First-principles data

## Cu1 La1 O6 Y2 [Pm, monoclinic]
r2SCAN+D3(BJ) results
remark: doubtful: it includes the strain energy of another functional's geometry
mixing energy relative to La₃CuO₆ and Y₃CuO₆ in the P2/m structure: 30.56 meV/atom